Compound, Space group, experiment, Method, Formation energy from the elements [eV/atom]
orthorhombic Cs3Cu3Se4, "Immm, no. 71", -, r2SCAN, -0.8
TlOBr, Pmmn, -, r2SCAN+rVV10, -0.7
hexagonal Mn4SnSb3, "P-6m2, no. 187", -, r2SCAN, -0.2
orthorhombic ordered NiTeBr0.5Cl0.5, "Pmm2, no. 25", -, r2SCAN+rVV10, -0.5
monoclinic disodium dithionate, "P2_1/c, no. 14", "Na2S2O6 (phase not stated): formation enthalpy -399.9 kcal/mol, or -1.734 eV/atom (298 K)", PBE, -1.6
cubic Ba2GaSbO6, "Fm-3m, no. 225", -, r2SCAN, -2.4
BeB3, Ima2, -, r2SCAN, 0.2
tetragonal ZnCo4O5, "P-4m2, no. 115", -, r2SCAN+U, -1.3
cubic NbB6, "Pm-3m, no. 221", -, PBE, 0.4
D03 trimanganese silicide, -, "formation enthalpy -137 kJ/mol, or -0.356 eV/atom (298 K)", PBE, -0.3
triclinic BaSrCd(CN)6, "P1, no. 1", -, r2SCAN, -0.2
CaMg2Sb2, P-3m1, -, r2SCAN, -0.9
trigonal ordered GaAs0.5P0.5, "P3m1, no. 156", -, HSE06, -0.5
cubic MnNiBeGa, "F-43m, no. 216", -, r2SCAN, -0.2
LiZrSe2, P-3m1, -, r2SCAN, -1.6
rhombohedral BaBiF6, "R-3, no. 148", -, r2SCAN+rVV10, -3.0